crystal & system & functional & remark & ¹⁷O NMR quadrupolar coupling parameter C_Q [MHz] & electric-field-gradient (EFG) asymmetry η \\
\hline
amorphous form of InGaZnO$_4$ & O atom (bonded to 1 In, 1 Ga and 1 Zn; 2.93 Å from the defect) at an O vacancy holding two H (charge +2; as one H on metal and a hydroxyl; the missing O was bonded to 3 In; nearest metals In at 2.0 Å, In at 2.1 Å, In at 2.3 Å, Zn at 3.1 Å and In at 3.2 Å) & r2SCAN & such values missed their lab check; a learned potential made the glass & 3.95 & 0.30 \\